Simulation summary

optB88-vdW//rev-vdW-DF2 gives the dissociation of adsorbed Ru(acac)3 into adsorbed Ru(CH₃C(O)CHC(CH₂)O)(acac)2 and adsorbed H on Ru(0001) (acac: acetylacetonate) (remark: this method puts whole depositions too far uphill; an adsorbed state has a lower form, perhaps behind a barrier; close to its periodic image, so may depend on the cell's size) a reaction energy at infinite separation of the adsorbed species of -1.65 eV.